Simulation summary

a Ga vacancy with added H near the interface of amorphous Al2O3 on amorphous InGaZnO4, 2.2 Å into the amorphous InGaZnO4 from interface 1 by r2SCAN meta-GGA (remark: one site in one model; a metastable level in HSE06; the glass itself may hold the carrier; the passivant doesn't stay bonded at the defect; includes a wider rearrangement of the stack; its depth differs with its charge; the same calculation in HSE06 missed its lab check) => transition level above valence band of amorphous InGaZnO4 (+2/+1) 0.78 eV, transition level above valence band of amorphous InGaZnO4 (+1/0) 0.40 eV
H_i point defect near the interface of a-HfO2 on a-InGaZnO4, 5.4 Å into the amorphous InGaZnO4 from interface 2, bonded to 1 O at charge +1, bonded to 1 O at charge -1 by r2SCAN meta-GGA (remark: one site in one model; one charge is only metastable; the glass itself may hold the carrier; the H stays a proton, with its electrons on the stack's own atoms; its depth differs with its charge; the same calculation in HSE06 missed its lab check) => transition level above valence band of amorphous InGaZnO4 (+1/-1) 2.40 eV
near-interfacial V_O in an amorphous SiO2/InGaZnO4 bilayer, both layers amorphous, 4.3 Å into the amorphous InGaZnO4 from interface 2, at a site bonded to 4 Zn by HISS (remark: one site in one model; one charge is only metastable; the glass itself may hold the carrier; a nearby site is lower; a lower state of another sort isn't counted; not converged with the cell's size; a lower structure may be missing; the same calculation in HSE06 missed its lab check) => transition level above valence band of amorphous InGaZnO4 (+2/+1) 3.70 eV